{"compound": "a free-standing (-101) film of 8 cation layers cut from monoclinic (P21/c) HfO2", "system": "with 3 HF taken up on each face per 35 Å² cell", "method": "r2SCAN on r2SCAN+rVV10 geometries", "remark": "not checked against measurements", "surface energy (mean of both faces, relative to the crystal and free HF at 0 K) [J/m2]": -1.05, "energy relative to the bulk monoclinic (P21/c) phase and free HF at 0 K [meV per cation]": -285.4, "energy change from the bare film (per HF taken up, negative if favorable) [eV]": -1.927}
{"compound": "free-standing wurtzite (P6_3mc) AlN(0001) slab with 3 cation layers", "system": "2×2 cell, with 1 × (N³⁻ added on the positive face and N³⁻ taken off on the negative face) per 33 Å² cell", "method": "LDA on r2SCAN+rVV10 geometries", "remark": "not checked against measurements; unsure, as the film's gap is nearly or fully closed in r2SCAN+rVV10", "surface energy (mean of both faces) [J/m2]": 3.34, "energy relative to the bulk wurtzite (P63mc) phase [meV per cation]": 1159.5, "vacuum level at the polarization's positive face minus that at its negative face [eV]": -0.18}
{"compound": "Si2V", "space_group": "P6222", "system": "(10-10) facet, outer planes as cut: V2/Si/Si2/V at depths of 0.0/0.7/1.3/2.0 Å", "method": "optB88-vdW//rev-vdW-DF2", "remark": "not checked against measurements", "surface energy (at mid-range chemical potentials) [J/m2]": 3.09}
{"compound": "isolated slab with 8 metal-atom layers built from bulk P21/c Hf0.5Zr0.5O2 in the (-101) orientation", "system": "3 HCl adsorbed on each side of the slab per 35 Å² cell, alternating Hf and Zr cation planes", "method": "LDA on r2SCAN+rVV10 geometries", "remark": "not checked against measurements", "surface energy (mean of both faces, relative to the crystal and free HCl at 0 K) [J/m2]": -0.61, "energy relative to the bulk monoclinic (P21/c) phase and free HCl at 0 K [meV per cation]": -166.3, "energy change from the bare film (per HCl taken up, negative if favorable) [eV]": -1.594}
{"compound": "W", "space_group": "Im-3m", "system": "(110) surface, unreconstructed", "method": "r2SCAN+rVV10 on rescaled PBEsol geometries", "remark": "not checked against measurements", "surface energy [J/m2]": 3.87, "measured": "W (bcc, Im-3m): mean surface energy 2.8 J/m²"}
{"compound": "unsupported (100) slab of rutile TiO2 (space group P42/mnm) containing 6 cation layers", "system": "2×2 cell, with 3 × (O replaced by 2 F) on each face per 54 Å² cell", "method": "r2SCAN on r2SCAN+rVV10 geometries", "remark": "not checked against measurements", "surface energy (mean of both faces, relative to the crystal and free HF and H2O at 0 K) [J/m2]": -0.46, "energy change from the bare film (per O replaced by 2 F, taking up HF and giving off H2O, negative if favorable) [eV]": -1.548, "magnitude of the difference between its faces' vacuum levels [eV]": 0.01}
{"compound": "isolated slab with 8 metal-atom layers built from bulk P21/c ZrO2 in the (110) orientation", "system": "3 H2O(ads) per side per cell, cell area 39 Å²", "method": "one-shot HSE06 on r2SCAN+rVV10 orbitals and geometries", "remark": "the same calculation in r2SCAN+rVV10 missed its lab check", "surface energy (mean of both faces, relative to the crystal and free H2O at 0 K) [J/m2]": -0.20, "energy change from the bare film (per H2O taken up, negative if favorable) [eV]": -1.261}
{"compound": "Ni2Si", "space_group": "Pnma", "system": "(011) facet, outer planes as cut: Ni2/Ni2/Ni2/Si2 at depths of 0.0/0.3/1.2/1.4 Å, axes: 5.0 × 3.7 × 7.0 Å", "method": "r2SCAN+rVV10//rev-vdW-DF2", "remark": "not checked against measurements", "surface energy (at mid-range chemical potentials) [J/m2]": 2.96}
{"compound": "WSi2", "system": "(3 2 -3) surface, C11b structure, unreconstructed, vicinal to (110)", "method": "r2SCAN+rVV10 on rescaled PBEsol geometries", "remark": "not checked against measurements", "surface energy [J/m2]": 2.91}
{"compound": "CoSi2", "space_group": "Fm-3m", "system": "(100) facet, outer planes as cut: Si2/Co/Si2/Co at depths of 0.0/1.3/2.7/4.0 Å", "method": "r2SCAN+rVV10//rev-vdW-DF2", "remark": "not checked against measurements", "surface energy (at mid-range chemical potentials) [J/m2]": 2.28}
{"compound": "free-standing α-Ga2O3(01-12) slab (corundum, R-3c) with 7 cation layers", "system": "Miller indices referred to a 5.0 × 5.0 × 13.4 Å cell, clean surface", "method": "r2SCAN+rVV10", "remark": "not checked against measurements", "surface energy (mean of both faces) [J/m2]": 1.98, "energy relative to the bulk β (C2/m) phase [meV per cation]": 468.8, "energy of the crystal that it was cut from relative to the bulk β (C2/m) phase [meV per cation]": -1.3, "magnitude of the difference between its faces' vacuum levels [eV]": 1.32}
{"compound": "PtSi", "space_group": "Pnma", "system": "(100) facet, outer planes as cut: Pt/Pt/Si/Si at depths of 0.0/0.1/1.0/1.9 Å, axes: 5.7 × 3.6 × 6.0 Å", "method": "r2SCAN+rVV10//rev-vdW-DF2", "remark": "not checked against measurements", "surface energy (at mid-range chemical potentials) [J/m2]": 2.22}
{"compound": "free-standing α-Al2O3(11-20) slab (corundum, R-3c) with 6 cation layers", "system": "indices based on a 4.8 × 4.8 × 13.0 Å unit cell, F substituted for 2 O per 36 Å² on each face, 2 F per O removed", "method": "LDA on r2SCAN+rVV10 geometries", "remark": "not checked against measurements", "surface energy (mean of both faces, relative to the crystal and free HF and H2O at 0 K) [J/m2]": 0.00, "energy relative to the bulk α (corundum, R-3c) phase and free HF and H2O at 0 K [meV per cation]": -0.6, "energy change from the bare film (per O replaced by 2 F, taking up HF and giving off H2O, negative if favorable) [eV]": -2.670, "magnitude of the difference between its faces' vacuum levels [eV]": 0.00}
{"compound": "Al3Zr", "space_group": "I4/mmm", "system": "(103) facet, outer planes as cut: Al/Zr/Al/Al at depths of 0.0/0.5/0.8/1.2 Å, axes: 4.0 × 4.0 × 17.3 Å", "method": "optB88-vdW//rev-vdW-DF2", "remark": "not checked against measurements", "surface energy (at mid-range chemical potentials) [J/m2]": 1.87}
{"compound": "Al3Ni2", "space_group": "P-3m1", "system": "(0001) facet, outer planes as cut: Al/Ni/Al/Al at depths of 0.0/0.7/1.7/3.2 Å, axes: 4.0 × 4.0 × 4.9 Å", "method": "RPBE//rev-vdW-DF2", "remark": "not checked against measurements", "surface energy (at mid-range chemical potentials) [J/m2]": 1.80}
{"compound": "AlRu", "space_group": "Pm-3m", "system": "(201) facet, unreconstructed, vicinal to Al-ended (100), lowest-energy edge termination in PBEsol at midway chemical potentials, whose least coordinated atom is Al with 6 neighbours, with 0.5 more Al atoms per period than the crystal and its terraces would have", "method": "LDA on rescaled PBEsol geometries", "remark": "not checked against measurements", "surface energy (chemical potentials midway between the pure elements' limits) [J/m2]": 2.03}
{"compound": "a free-standing (100) film of 6 cation layers cut from cubic (fluorite, Fm-3m) CeO2", "system": "bare", "method": "HSE06 on r2SCAN+rVV10 geometries", "remark": "not checked against measurements", "surface energy (mean of both faces) [J/m2]": 1.53, "energy relative to the bulk cubic (fluorite, Fm-3m) phase [meV per cation]": 469.5, "magnitude of the difference between its faces' vacuum levels [eV]": 0.00}
{"compound": "Mo3Si", "space_group": "Pm-3n", "system": "(210) surface, outer planes as cut: Si/Mo/Mo4Si/Mo at depths of 0.0/0.5/1.1/1.6 Å", "method": "rev-vdW-DF2", "remark": "not checked against measurements", "surface energy (at mid-range chemical potentials) [J/m2]": 2.76, "surface energy (Si-poor limit) [J/m2]": 2.80, "surface energy (Si-rich limit) [J/m2]": 2.73}
{"compound": "NiSi", "space_group": "Pnma", "system": "(101) facet, outer planes as cut: Si/Si/Si/Ni at depths of 0.0/0.7/1.4/1.5 Å, axes: 5.2 × 3.4 × 5.6 Å", "method": "optB88-vdW//rev-vdW-DF2", "remark": "not checked against measurements", "surface energy (at mid-range chemical potentials) [J/m2]": 2.08}
{"compound": "RhSi", "space_group": "Pnma", "system": "(011) facet, outer planes as cut: Si2/Si2/Rh2/Rh2 at depths of 0.0/1.1/1.8/2.1 Å, axes: 5.6 × 3.1 × 6.4 Å", "method": "RPBE//rev-vdW-DF2", "remark": "not checked against measurements", "surface energy (at mid-range chemical potentials) [J/m2]": 1.65}